Calculated properties

Formula	System	Method	Remark	Binding energy (positive if bound) relative to 2 free F atoms (charge 0 before and after) [eV]
missing O atom with 2 F atoms added, near the boundary of amorphous SiO₂ on amorphous InGaZnO₄	0.3 Å from interface 1 on the amorphous SiO₂ side	r2SCAN meta-GGA	one site in one model; its depth differs with its charge; not checked against measurements	10.08